Simulation summary

r²SCAN+D3(BJ) gives the tantalum tungsten sulfide TaWS₄ (Pmmn, #59) a lattice constant a of 3.250 Å, a lattice constant b of 12.23 Å and a lattice constant c of 5.638 Å. r²SCAN+D3(BJ) gives antimony incorporated on the tellurium sublattice (site 3 of 3) in W₂Mo₂S₅Te₃ (P3m1, #156) (1-in-9 replacement) a lattice constant a of 3.297 Å, a lattice constant c of 26.07 Å, a mean distance from the doped site to its 3 nearest neighbours of 2.780 Å and a change in volume per atom of -0.127 %. DFT (r2SCAN) predicts that silicon incorporated on the aluminum sublattice (site 6 of 6) in Al₆P₃As₂Sb (Pm, #6) (1-in-12 replacement) has a lattice constant a of 5.577 Å, a lattice constant b of 4.040 Å, a lattice constant c of 11.94 Å, a mean distance from the doped site to its 4 nearest neighbours of 2.393 Å and a change in volume per atom of -0.693 %. DFT (r2SCAN) gives tantalum incorporated on the tellurium sublattice in beta-tellurium trioxide (dopant: Ta, 25%) a lattice constant a of 5.042 Å, a lattice constant c of 13.29 Å, a mean distance from the doped site to its 6 nearest neighbours of 1.961 Å and a change in volume per atom of 5.710 %. DFT (PBEsol) gives the iron cobalt nickel boride FeCoNiB₃ (Pm, #6) a lattice constant a of 3.876 Å, a lattice constant b of 2.986 Å and a lattice constant c of 8.008 Å. DFT (r2SCAN) predicts that Ge₄Si₃ (Imm2, #44) has a lattice constant a of 3.936 Å, a lattice constant b of 3.936 Å and a lattice constant c of 38.95 Å. DFT (r2SCAN) predicts that Cd4SSe2Te (I-42m) has a lattice constant a of 6.180 Å and a lattice constant c of 12.31 Å. DFT (r2SCAN) gives the lanthanum zirconium niobium oxide LaZr₂NbO₈ (I4̄, #82) a lattice constant a of 5.292 Å and a lattice constant c of 10.72 Å.